First-principles data

We ran detailed balance with unit sticking on rev-vdW-DF2 on SiH2F2 adsorbed on Si/Ti-terminated C54-TiSi2(131) (axes a < b < c) (remark: this method missed its lab check on binding energies; some starts fell apart, so it may be short-lived) and found that its desorption rate constant at 200 °C, log10(k/s⁻¹) is 3.8, its desorption rate constant at 300 °C, log10(k/s⁻¹) is 6.0 and its desorption rate constant at 400 °C, log10(k/s⁻¹) is 7.5.
When Pd substituting for Ga (PdGa) in zinc blende gallium monoarsenide is calculated with HSE06 (remark: spin-orbit coupling matters here, and is left out; a charge may not be stable; less sure for a partly filled d or f shell; a lower state may be missing), the (1+/0) donor level above the valence band is 0.23 eV, the donor ionization energy (1+/0) is 1.13 eV, the acceptor ionization energy (0/1−) is 0.60 eV, the (0/1−) acceptor level below the conduction band is 0.76 eV, the (1−/2−) double acceptor level above the valence band is 1.15 eV and the (1−/2−) double acceptor level below the conduction band is 0.21 eV.
When the band of the wag of SiH2 bonded to Ge and Si (one mode per cell) at the reacting site after the step Si2H6(g) → Si2H5* + H* (at the two atoms of one dimer (bare Si and bare Ge)) on (001) face of silicon (2×1 structure, rest of the surface covered with H) (supercell cross-section 2.4 nm²) is calculated with r²SCAN+rVV10 (remark: not checked against measurements; this method's intensities are noisy on Si and Ge, and weak ones by twofold or more; the product may have lower forms), the IR intensity per cell with the field normal to the surface is 39 km/mol.
We ran HSE06 ΔSCF on r²SCAN geometries on an O atom (neighbours Ga at 1.82 Å (which has 4 O), Zn at 1.86 Å (4 O), Zn at 1.99 Å (3 O); 2.78 Å from the defect) at interstitial H (charge -1; as H on metal; nearest metals Zn at 1.7 Å, Zn at 1.7 Å, Ga at 3.3 Å, Zn at 3.5 Å and In at 3.7 Å) in low-density amorphous InGaZnO4 (5.53 g/cm³) (remark: not checked against measurements; a learned potential made the glass; usually not the lowest form at this charge; without the cell's charged background, about 0.2 eV higher per unit of positive charge) and found that its O 1s XPS binding energy shift vs. the mean over O atoms in the defect-free film is -0.21 eV.
We ran harmonic transition-state theory on RPBE//rev-vdW-DF2 on CH3C(N)NC(CH2)O* + O* → CH3C(N)NC(CH)O* + OH* on Cu(111) and found that its log₁₀(k1/s⁻¹), forward step, per site with θ = 1 for each adsorbed reactant, T = 200 °C is 2.5, its log₁₀(k1/s⁻¹), forward step, per site with θ = 1 for each adsorbed reactant, T = 300 °C is 4.3, its log₁₀(k1/s⁻¹), forward step, per site with θ = 1 for each adsorbed reactant, T = 400 °C is 5.7 and its lg(k_rev/s⁻¹) at 300 °C, site-normalised, unit coverages is 5.7.
We ran LC-ωPBE-D3(BJ)/SMD//B3LYP-D4 with no outer waters on the aqueous conversion of [In(CH3N5)(OH)2(H2O)3]⁺ (distorted octahedral, singlet, ligand bound by 1 ring N, protonated at ring N) to [In(CH2N5)(OH)(H2O)5]⁺ (pentagonal bipyramidal, singlet, ligand bound by 1 ring N) (balanced by liquid water; ligand, in any protonation state: 5-aminotetrazolate) (remark: not checked against measurements) and found that its ΔG°(25 °C) is 23.2 kJ/mol.
When the reaction Sr* + F* + Hacnac(g) → Sr(acnac)* + HF(g) (acnac = 4-iminopent-2-en-2-olate) at a top Sr atom (originally bonded to 7 F) on SrF2(111) facet (1.29 nm^2 surface supercell) is calculated with RPBE//r²SCAN+rVV10 (remark: not checked against measurements), the reaction energy of ligand uptake is 1.47 eV.
When Ag substituting for Si (AgSi) in MoSi2 (moly disilicide) in I4/mmm, no. 139 is calculated with r2SCAN, the Ω_rel (supercell size: 225 sites) is 7.3 Å3, the d_min(defect–Si) is 2.58 angstrom and the Q_Bader(Ag), defect atom is -0.40 e.
When a surface Al atom (bonded to 9 Al, and to Mo of the adsorbate; 0.1 Å above the adsorbate-free surface's top heavy atom; one of 3 alike) beside the adsorbed product of the step Mo(CO)6 → Mo(CO)5* + CO* on adsorbate-free Al (111) facet (coverage = 0.91/nm2) is calculated with r²SCAN+rVV10 (remark: the product may have lower forms), the shortest Al–Al bond length is 2.82 angstrom, the longest Al–Al bond length is 2.94 angstrom and the d(Al–Mo_ads) is 3.04 angstrom.
We ran rev-vdW-DF2 on a bilayer of MoSSe (Se-Mo-S from the bottom) on WSe2 midway between AbA BcB and AbA CaC stacking (registry given bottom first, anions in caps, strained to a shared lattice constant a) (remark: not checked against measurements) and found that its electrostatic potential jump from the vacuum below to the vacuum above is -769.5 mV.
We ran optB88-vdW//rev-vdW-DF2 on SiClI adsorbed on Ni/Si-terminated NiSi(111) (remark: the same calculation in rev-vdW-DF2 missed its lab check; the surface itself rearranges; a bond is so stretched that an adsorbate may be little more than its pieces; some starts fell apart, so it may be short-lived) and found that its formation energy w.r.t. HCl(g) + SiH4(g) + HI(g) + H2(g) is -2.71 eV.
We ran transition-state theory on optB88-vdW//r²SCAN+rVV10 on tricarbonyl(1,3-cyclohexadiene)ruthenium adsorbed on a full inhibitor layer of ethanol (bound by EtOH → C2H5O* + ½ H2; 5.7 per nm²) on bare (0001) face of ruthenium (1.57 nm² supercell, gas pressure 10 Pa) (remark: not checked against measurements; it binds more strongly between the inhibitors; rates may be too high at low temperature; with estimated vibrations) and found that its log₁₀ of the equilibrium fractional surface coverage of the undissociated molecule at 250 °C, reactions excluded is -9.1.
When a vacuum-separated Hf0.5Zr0.5O2 (110) slab containing 8 cation planes and constructed from the non-centrosymmetric orthorhombic structure (space group Pca2_1) (c as the polar axis, Hf and Zr alternating plane by plane, each face of the 37 Å² slab cell carrying 1 × (NH instead of O)) is calculated with HSE06 on r²SCAN+rVV10 geometries (remark: not checked against measurements; sensitive to the arrangement of H; the k-mesh can miss a band edge), the average ionization potential of the two surfaces is 6.04 eV, the electron affinity averaged over both surfaces is 1.26 eV and the calculated energy band gap (counting any surface states) is 4.78 eV.
When a vacancy of C next to a vacancy of Si in 4H-SiC in P63mc (4H polytype, charge 0, spin 1, on the hexagonal site of Si and the quasi-cubic site of C, about Cs symmetry, nucleus: Si with 4 C at 1.83 to 1.90 Å, 1.83 Å from the atom with the most spin, mean of 2 alike) is calculated with HSE06 (remark: the ground state is unsure), the spin-up minus spin-down electron count in the atom's Voronoi cell is 0.009 electrons, the site-projected net spin of s character (PAW sphere) is -0.002 electrons, the spin-up minus spin-down p occupation in the atom's PAW sphere is -0.004 electrons and the integrated d spin density inside the atomic PAW sphere is 0.009 electrons.
When the dissociation of gaseous (InI3)2 into its monomers is calculated with PBE0-D3(BJ)//ωB97X-D3(BJ) (remark: not checked against measurements), the 0 K bond dissociation energy is 1.06 eV.
We ran PBEsol on polar orthorhombic (Pca21) Hf0.5Zr0.5O2 with S on 6.25% of the anion sites (zero external stress, one Hf16Zr16O60S4 SQS supercell, one domain, index 1 for the long axis and 3 for the polar axis, pointing along P relative to fluorite) (remark: not checked against measurements) and found that its piezoelectric strain constant d33 is -4.5 pm/V, its piezoelectric strain constant d31 is -0.4 pm/V, its piezoelectric strain constant d32 is -2.4 pm/V, its piezoelectric strain constant d15 is -0.8 pm/V, its piezoelectric strain constant d24 is 15.6 pm/V and its thin-film piezoelectric coefficient d33,f along c, substrate-clamped is -5.60 pm/V.